Computed values

* amorphous TiO2 with 4.1 OH per nm², reaction butanal → butanal* (bound by its C and its O), 1.46 nm² cell, gas at 10 Pa: transition-state theory on rev-vdW-DF2//r2SCAN+rVV10 (remark: this method missed its lab check on sticking probabilities; one patch of a glass that a learned potential made; with estimated vibrations) log10 of the rate constant of the reaction from the adsorbed state in s⁻¹ (250 °C) 8.1
* thermally activated ALD of Mo on molybdenum (110) with a MoO2(2,4-pentanedionate)2 half-cycle followed by the (CH3)3CNH2 half-cycle, doses: 10 Pa for 2 s then 100 Pa for 10 s, with 5 s purges, acac: acetylacetonate: a mean-field microkinetic model on rev-vdW-DF2 (worse than guessing on published processes) (remark: this model missed its lab check; the model has no sink for the precursor's carbon, so any that stays limits growth; no growth of Mo, with solid C favoured; that may be false, as this functional puts deposition too far uphill; not yet steady) net Mo growth per cycle (400 °C) 0.0054 atoms/nm²